HSE12 run on Ru2PdNiGe4 (ruthenium palladium nickel germanide) (Pm) finished: calculated band-gap energy = 0.00 eV